An O atom (neighbours In at 2.03 Å (which has 5 O), In at 2.09 Å (6 O), In at 2.16 Å (4 O); 3.35 Å from the defect) at an O vacancy (charge 0; the missing O was bonded to 3 In and 1 Ga; nearest metals In at 1.7 Å, Ga at 1.8 Å, In at 2.4 Å, In at 2.6 Å and Zn at 3.3 Å) in amorphous InGaZnO4 of low density (5.53 g/cm³) (1 eV broadening, energy scale calibrated to ZnO's measured peak) was studied in r2SCAN with half a core hole (remark: such values missed their lab check; a learned potential made the glass), where its rising-edge energy at 0.25 Mb in the O K-edge absorption spectrum equals 531.16 eV, its center of mass of the O K-edge XAS spectrum between 528 and 548 eV equals 538.43 eV, its position of the 1st of 2 absorption peaks at the O K edge equals 533.2 eV and its energy of the 2nd of 2 peaks in the O K-edge XANES equals 540.1 eV.